Calculations on Ni₅Al₃ (#65) (with b the longer of the a and b axes) with RPBE (remark: not checked against measurements) yield a square of the intraband plasma energy along the a axis of 17.8 eV², a square of the intraband plasma energy along the b axis of 11.1 eV² and a ħ²ω_p² (Drude, E ∥ c) of 16.5 eV².

With r2SCAN-D4//ωB97X-D3(BJ), we obtain for the gas-phase dissociative electron attachment e⁻ + MnBr(CO)2 → Mn(CO)2 + Br⁻ (remark: not checked against measurements) a 0 K thermochemical threshold energy of -0.07 eV.

Calculations on the reaction O-H* + Hf(NMe2)4 → O-Hf(NMe2)3* + HNMe2 (Hf(NMe2)4 = tetrakis(dimethylamido)hafnium) at a full inhibitor layer of acetylacetone (enol) (bound by Hacac + OH* → C5H7O2* + H2O; 3.3 per nm²) on OH-terminated amorphous HfO₂ (6.7 OH nm⁻²) (surface cell area 1.19 nm²) with HSE06-D3(BJ)//r2SCAN+rVV10 (remark: not checked against measurements; a surface atom is drawn up, over an unknown barrier; one patch of a glass that a learned potential made) yield a ΔE_rxn (separated reactants → adsorbed products) of 0.47 eV and a net reaction energy with reactants and products at infinite separation of 0.52 eV.

With r2SCAN, we obtain for an O atom (of a hydroxyl; neighbours Zn at 1.95 Å (which has 4 O), Zn at 1.99 Å (4 O), Zn at 2.04 Å (4 O); H at 1.030 Å; 1.03 Å from the defect) at interstitial H (charge +1; as a hydroxyl; nearest metals Zn at 2.4 Å, Zn at 2.6 Å, Zn at 2.6 Å, Zn at 2.6 Å and Zn at 2.7 Å) in amorphous ternary oxide containing indium and zinc in a mole ratio of 1 to 2 (remark: such values missed their lab check; a learned potential made the glass; the structure isn't a minimum in HSE06) a ¹⁷O quadrupolar coupling constant C_Q of -2.92 MHz and an EFG tensor asymmetry of 0.31.

With r2SCAN, we obtain for a Ga atom (neighbours O at 1.81, 1.82 and 1.86 Å; H at 1.58 Å; nearest metal Ga at 2.88 Å; 1.58 Å from the defect) at an O vacancy holding one H (charge -1; as H on metal; the missing O was bonded to 3 In and 1 Ga; nearest metals In at 2.0 Å, Ga at 2.1 Å, In at 2.2 Å, In at 2.4 Å and Ga at 3.2 Å) in amorphous ternary oxide containing indium and gallium in a mole ratio of 1 to 1 (remark: not checked against measurements; a learned potential made the glass; it may ionize in a larger cell; metals trap two of the electrons, and in HSE06 such forms are almost never as stable as charge +1; without the cell's charged background, about 0.2 eV higher per unit of positive charge; with the core hole its sign may differ) a Ga 1s binding energy shift in the initial-state approximation, relative to the Ga mean in the pristine film of 0.16 eV and a Ga 1s binding energy shift in the initial-state approximation, relative to the same atom without the defect of -0.12 eV.

With r2SCAN+rVV10 + harmonic transition-state theory on rescaled rev-vdW-DF2 geometries and vibrations, we obtain for outward F diffusion at Si-terminated C54 TiSi₂(111) (axes a < b < c, the most weakly bound atom of an adsorbed layer of 10.3 F atoms/nm² (7 per cell), with the others left on the surface, from its most stable site up to 2.15 Å deep to that on the surface) (remark: not checked against measurements; the clean surface is partly reconstructed; the layer reconstructs the surface, and other reconstructions may be lower; a whole plane shifted sideways, so it may depend on the slab's size; the saddle leads to a state with a displaced host atom) a log₁₀[k(200 °C)/s⁻¹] of 9.4, a log₁₀[k(300 °C)/s⁻¹] of 10.0 and a log₁₀[k(400 °C)/s⁻¹] of 10.5.

With rev-vdW-DF2, we obtain for the band of the O-H stretch of OH bonded to Si (2 modes per cell) at the reacting site before the step O-H* + RuCp2 → O-Ru(C5H5)* + CpH on α-cristobalite SiO2(101) with 4.9 single silanols per nm² (1.6 nm² cell) a mean bond length ⟨r⟩ of the stretching bonds of 0.976 angstrom.

Calculations on the Cl_C defect in boron carbide (B₄C) (#8) (at the 2a Wyckoff position with 4 B nearest neighbours, average distance 1.56 Å) with HSE06 (remark: the host's gap may be too narrow) yield a trap level Et − Ev (3+/2+) of 0.65 eV, a trap depth Ec − Et (3+/2+) of 3.15 eV, a trap level Et − Ev (2+/+) of 1.12 eV, a trap depth Ec − Et (2+/+) of 2.68 eV, a trap level Et − Ev (+/0) of 2.17 eV and a trap depth Ec − Et (+/0) of 1.63 eV.

Calculations on the gas-phase DEA channel SiF(NCO) + e⁻ → SiF + NCO⁻ with PBE0-D3(BJ)//ωB97X-D3(BJ) (remark: not checked against measurements) yield a 0 K thermochemical threshold energy of 1.45 eV.

With r2SCAN+rVV10, we obtain for the band of the Hf-O stretch of O bonded to Ge and Hf (mixed with the Ge-O stretch of O bonded to Ge and Hf; one mode per cell) at the reacting site after the step O-H* + HfCl4 → O-HfCl3* + HCl on Ge(100)-(2×1) with 0.5 ML OH and 0.5 ML H (one of each on every dimer, OH all on one side of the row) (1.3 nm² surface cell) (remark: the product may have lower forms) a mean bond length ⟨r⟩ of the stretching bonds of 1.905 angstrom, a Cartesian interatomic force constant along the bond of 22.6 eV/Å² and a contribution of the assigned motion to the band of 54 %.

Calculations on Cl in place of one Al atom 4.0 Å below the Al-terminated Al3Ti(110) surface with RPBE on rescaled rev-vdW-DF2 geometries (remark: the same calculation in rev-vdW-DF2 missed its lab check on pure metals) yield a Cl-for-Al substitutional energy with μ(Cl) = E(HCl, gas) − ½E(H₂, gas) and μ(Al) = E(solid Al) per atom of 2.16 eV.

Calculations on a C atom (in C13H17HfO; bonded to 3 H and O) of reacted Hf(MeCp)2Me(OMe) (split into C13H17HfO (on Ru) and CH3 (on Ru)) on clean Ru(0001) surface (surface coverage 0.63 nm⁻²) with r2SCAN+rVV10 (remark: other products may be lower) yield a minimum C–H bond length of 1.09 angstrom, a length of the longest carbon–hydrogen bond of 1.10 angstrom, a bonded C–O distance of 1.41 angstrom and a height relative to the topmost heavy atom of the surface before adsorption of 3.0 angstrom.